First-principles data

Task: estimate the r2SCAN+rVV10 result for PdPtTe4 (P2/m).
Answer: absorption of a small sphere in water (400 to 700 nm) 15 μm²/μm³ and absorption of a small sphere in water (700 to 1350 nm) 3.7 μm²/μm³